Within the RPA on the spins' coupling (on r2SCAN+U's orbitals), monoclinic magnesium vanadium oxide Mg4VO5 [C2/m, No. 12] is found to have a RPA energy difference ΔE = E(AFM) − E(FM) of -134 meV per magnetic atom.